First-principles data

We ran harmonic transition-state theory on RPBE//rev-vdW-DF2 on the elementary step Ru(dmpd)2* → Ru(CH₃C(CH)CHC(CH₂)CH₃)(dmpd)* + H* on NH-precovered Ru(0001) (3.8 NH/nm²) (1.59 nm² cell, dmpd: 2,4-dimethylpentadienyl) (remark: any barrier to entering the layer is left out; may be too fast, as any rise to the separated fragments isn't counted) and found that its log10 γ (reaction probability per gas-phase collision with the surface, no blocking by the layer, 300 °C) is -20.7. When the reaction HCHO* → CH2* + O* on Mo(110) precovered with 8.9 Cl per nm² (1.12 nm² cell) is calculated with harmonic transition-state theory on rev-vdW-DF2 (remark: this method missed its lab check on clean surfaces' barriers; the layer rearranges into a higher form than its reference, and a lower one may exist; any barrier to entering the layer is left out), the log10 γ (reaction probability per gas-phase collision with the surface, no blocking by the layer, 300 °C) is -3.5.